Computed values

crystal	functional	remark	shortest bond from adsorbate Ta to surface N [Å]	shortest bond from adsorbate Ta to surface Ta [Å]	shortest bond from adsorbate N to surface Ta [Å]	Ta-Cl bond length within the adsorbate [Å]	Cl-H bond length within the adsorbate [Å]	Ta-N bond length within the adsorbate [Å]
adsorbed Ta(HCl)(NH) species on the N-terminated (10-11) facet of ε-phase TaN	rev-vdW-DF2	some starts fell apart, so it may be short-lived	2.03	2.85	2.13	2.69	1.34	1.94